Computed values

Within HSE06, LiBaF3 (P63/mmc) is found to have a calculated direct band gap of 9.00 eV. Measurements on LiBaF3 (Pm-3m) find a band gap of 9.8 eV. CoRh2Se4 (C2/m) was studied in r2SCAN+rVV10, where its E_form equals -0.44 eV/atom. Within r2SCAN+U, NiAl2GeO6 (R3) (remark: the magnetic order is undecided) is found to have a net magnetic moment μ of 0.20 μ_B/atom. LiTlSr2O4 (P2/m, #10) was studied in r2SCAN, where its E_form equals -2.05 eV/atom. Within PBE+U linear response, Monte Carlo, RbFeF4 (P4/mbm, #127) (transition: Néel) is found to have a linear-response Néel temperature T_N of 207 K. Experiment gives RbFeF4 (phase not stated) a Néel temperature of 133 K (single crystal, Mössbauer spectroscopy). Within PBE, Cu2TeS3 (Cc, #9) is found to have a net magnetic moment μ of 0.00 μ_B/atom. KMoF4 (P21/c) was studied in r2SCAN+U, where its current spin polarization P (maximized over direction) equals 0.0 %, its maximal altermagnetic spin-splitting energy equals 0.00 eV, its average altermagnetic (AM) splitting of opposite-spin bands equals 0.000 eV and its E(lowest non-altermagnetic order) − E(lowest altermagnetic order) equals -1.4 meV per magnetic atom. Within r2SCAN+U, Li3NiCr2O6 (P-1, #2) is found to have a calculated band-gap energy of 0.41 eV. Li2Cu2IrO6 (C2/m, #12) was studied in r2SCAN, where its ρ_calc equals 6.30 g cm⁻³ and its cohesive energy equals 4.32 eV/atom. Within r2SCAN, EuOs4Si4 (I4/mmm, #139) is found to have a ρ_calc of 12.47 g cm⁻³, an energy above the convex hull of competing phases of 35 meV/atom, a cohesive energy of 6.41 eV/atom and a total DOS at the Fermi energy of 0.57 per eV per atom. ScMgTl (P63/mmc, #194) was studied in r2SCAN (remark: the magnetic order is undecided), where its net magnetic moment μ equals 0.00 μ_B/atom. Cs2RbInBr6 (Fm-3m, #225) was studied in r2SCAN+rVV10, where its net magnetic moment μ equals 0.00 μ_B/atom. CsScTeS (Pnma) was studied in r2SCAN, where its net magnetic moment μ equals 0.00 μ_B/atom. Within r2SCAN, Mn3Ni3Ga2 (P-6m2, #187) is found to have a ρ_calc of 7.92 g cm⁻³, an energy above the convex hull of competing phases of 124 meV/atom, a cohesive energy of 3.89 eV/atom and a total DOS at the Fermi energy of 0.46 per eV per atom. Within the RPA on the volume (on PBEsol's orbitals), MgZrF6 (Fm-3m) is found to have a RPA equilibrium volume of 15.91 Å³/atom. Within r2SCAN+U, CoMnF4 (C2/m, #12) is found to have a V/N of 12.2 Å³/atom. Within r2SCAN+U, Cs4NiO5 (Cm, #8) is found to have a V/N of 25.2 Å³/atom. Within r2SCAN+U+rVV10, K2NiMnCl6 (P4/mmm, #123) is found to have a ρ_calc of 2.86 g cm⁻³ and an energy above the convex hull of competing phases of 33 meV/atom. Within PBEsol+DMFT at 600 K with U = 7.2 eV, paramagnetic, Co3OF4 (Cmcm, #63) (u: 7.2, double counting: following, kelvin: 600) is found to have a charge gap of the paramagnetic DMFT solution of 4.4 eV, a maximum single-axis long-lived local moment of the paramagnetic phase from DMFT of 2.9 Bohr magnetons and a maximum root-mean-square z component of the instantaneous local moment in DMFT of 2.93 Bohr magnetons. Within r2SCAN, LiYCo4 (F-43m, #216) is found to have an E_form of -0.01 eV/atom. NaZnP (P4/nmm, #129) was studied in HSE06, where its calculated direct band gap equals 1.75 eV. NaCoSnO4 (P-6, #174) was studied in r2SCAN, where its E_form equals -1.63 eV/atom. Within HSE06, monoclinic InTaO4 is found to have a net magnetic moment μ of 0.00 μ_B/atom. KBaBi (P63/mmc, #194) was studied in HSE06, where its calculated band-gap energy equals 0.36 eV.